Computed values

1. Si3N4, recoiling Si atom, β-Si3N4 structure, bonded to 4 N, 182-atom cell at 0 K, kicked along [-0.54 0.06 0.49 -1], 34° from pointing at a bonded neighbour, on a line that passes 0.3 Å from the Si atom 3.0 Å ahead: r2SCAN molecular dynamics peak kinetic energy of any non-PKA atom (11.9 eV recoil) 2.7 eV, peak kinetic energy of any non-PKA atom (17.2 eV recoil) 3.9 eV, peak kinetic energy of any non-PKA atom (20.6 eV recoil) 4.6 eV, peak kinetic energy of any non-PKA atom (24.8 eV recoil) 5.3 eV, peak kinetic energy of any non-PKA atom (29.7 eV recoil) 6.3 eV, peak kinetic energy of any non-PKA atom (35.7 eV recoil) 7.2 eV
2. SiI2* dissociation to SiI* + I* over Si-precovered, Si-terminated NbSi2(10-12) (15.6 adatoms/nm²), 1.53 nm² cell: optB88-vdW//rev-vdW-DF2 (remark: not checked against measurements; the surface itself rearranges; the layer rearranges into a lower form than its reference; an adsorbed state may be short-lived; the layer has a lower arrangement that the search missed; the layer is metastable) ΔE of reaction with adsorbates at infinite separation -0.47 eV
3. a-GeSe, reaction Ge-Ge + HCl → Ge-Cl + H-Ge of one molecule with one Ge-Ge bond, mean over 3 typical bonds: rev-vdW-DF2 on r2SCAN+rVV10 geometries (remark: the same calculation in r2SCAN+rVV10 missed its lab check on reaction energies; a learned potential made the glass; many such bonds gave no path) energy of the product minus that of the free molecule plus the empty glass 0.94 eV
4. MgO [Fm-3m], F on O's site next to Ti on Mg's site, charge +1, spin 1, about C4v symmetry, nucleus: O with 5 Mg at 2.05 to 2.11 Å and 1 Ti at 2.16 Å, 2.16 Å from the atom with the most spin: r2SCAN on HSE06 geometries (remark: in a test radical the isotropic part was over 25% off the all-electron value) ¹⁷O Fermi contact term -2.42 MHz, anisotropic part b of the ¹⁷O hyperfine interaction (A∥ = a_iso + 2b) 1.77 MHz
5. monoclinic zirconia [P21/c, monoclinic], gold replacing zirconium (AuZr), charge +2, spin 1/2, about C1 symmetry, nucleus: Zr with 7 O at 2.03 to 2.28 Å, 2.17 Å from the atom with the most spin: DD-PBE0 on HSE06 geometries (remark: the isotropic part is numerically unsure by about 3 MHz; the isotropic part lacks core polarization) a_iso(⁹¹Zr) 10.9 MHz
6. the aqueous equilibrium [Ag(NO3)(H2O)3] + NO3⁻ ⇌ [Ag(NO3)2(H2O)2]⁻ + H2O, ligand, in any protonation state: nitrate: ωB97M-V/SMD//B3LYP-D4 with 12 explicit outer waters plus a DLPNO-CCSD(T) correction found without them (remark: the same calculation in ωB97M-V/SMD missed its lab check; the method's mean absolute error on like measurements is 2.3 log units) decadic logarithm of the complexation constant at 25 °C -1.2
7. Si0.5Ge0.5(100)-(2 × 1) with singly H-capped dimer atoms and 6.5 × 10¹⁴ cm⁻² of added O, recoil ejection of SiHO2 from the surface, kick along the outward normal to the group SiHO2 as a whole with ligands that it shared with its neighbours, which has 1 Si-O, 1 O-Ge and 1 O-Si bonds to the surface and whose Si lies 1.21 Å below the highest atom, 1.22 nm² cell at 0 K: RPBE on r2SCAN geometries (remark: not checked against measurements) energy cost of removing a neutral SiHO2 group with both fragment and surface held rigid 10.23 eV
8. (0001) surface of α-quartz SiO2 bearing 9.7 geminal silanols per nm², band of the rock of CH3 bonded to Si (the highest in wavenumber of 3 such; 3 modes per cell) at the reacting site after the step O-H* + SiMe3(NMe2) → O-SiMe3* + HNMe2, 1.4 nm² cell: rev-vdW-DF2 (remark: such values missed their lab check in r2SCAN+rVV10; the product may have lower forms) intensity-weighted harmonic frequency ΣI_iω_i/ΣI_i 852 1/cm